Computed values

crystal, space group, case, theory, energy of formation [eV/atom], experiment
magnesium orthogermanate, "Cmmm, orthorhombic", spin polarization neglected, r²SCAN+U, -2.58, -
NaGaSn7, "P3_1, trigonal", -, r²SCAN+rVV10, -0.06, -
LaMnHfO5, C2, -, r²SCAN+U, -3.28, -
MgSiO3, C2/m, -, DFT-r2SCAN, -3.03, "MgSiO3 (enstatite, Pbca): formation enthalpy = -1549 kJ/mol, or -3.2109 eV/atom (298 K)"